DFT results

| formula | symmetry | case | method | remark | result |
|---|---|---|---|---|---|
| HfSnSi2O8 | Pm | +3% biaxial strain in the (001) plane, other dimensions held | DFT (PBEsol) | - | hole mass (harmonic mean over directions) 1.757 m_e; mean in-plane stress, positive in tension 14.30 GPa |
| GaB2N2As | Cm | (001) plane strained biaxially by +2.4%, remaining dimensions unchanged | DFT-LDA | doubtful | hole mass (harmonic mean over directions) 0.305 m_e |
| CdAl2Se2Te2 | C2 | +1.5% biaxial strain in the (001) plane | PW91 | - | hole mass (harmonic mean over directions) 0.340 m_e |
| Ti3SrBa2O9 | Cmmm | +1.6% uniaxial deformation along [100], cell otherwise fixed | DFT (PBEsol) | - | hole mass (harmonic mean over directions) 1.181 m_e; energy relative to the unstrained cell 2.946 meV/atom; uniaxial stress, positive in tension 5.179 GPa |
| AlGa4As5 | Cm | - | GLLB-SC | - | hole mass (harmonic mean over directions) 0.115 m_e |
| Zr2GeSiO8 | I-4 | - | mBJ | doubtful | hole mass (harmonic mean over directions) 1.778 m_e |
| MoSSe | P-6m2 | (0001) plane strained biaxially by +3%, remaining dimensions unchanged | GLLB-SC | - | hole mass (harmonic mean over directions) 0.718 m_e |
| Cs2PtI6 | Fm-3m | - | r²SCAN+rVV10 | doubtful | hole mass (harmonic mean over directions) 0.800 m_e |
| SnHfMg2O6 | P4/mmm | - | DFT (PBE) | - | hole mass (harmonic mean over directions) 1.636 m_e |
| Hf2ZrTiO8 | Cm | at 8 GPa | r2SCAN meta-GGA | - | hole mass (harmonic mean over directions) 2.526 m_e |
| AlBiY2O6 | Fm-3m | - | DFT (PBEsol) | doubtful: the gap is so narrow that the bands may be inverted | hole mass (harmonic mean over directions) 1.407 m_e |
| Sc4InBN6 | P3m1 | - | r2SCAN meta-GGA | - | hole mass (harmonic mean over directions) 0.642 m_e |
| TiS2 | P63mc | on the lattice of SnS2 | optB86b-vdW | - | hole mass (harmonic mean over directions) 0.732 m_e |
| LaYAl2O6 | P-3m1 | - | r2SCAN meta-GGA | - | hole mass (harmonic mean over directions) 1.775 m_e |
| Mg2H2GeO5 | Imm2 | +4.5% shear, axes [010] and [001] | DFT (PBEsol) | doubtful: the cell may not be fully relaxed | hole mass (harmonic mean over directions) 5.744 m_e; energy relative to the unstrained cell 0.962 meV/atom |
| Ti2ZrS6 | P-3m1 | - | r2SCAN meta-GGA | - | hole mass (harmonic mean over directions) 0.611 m_e |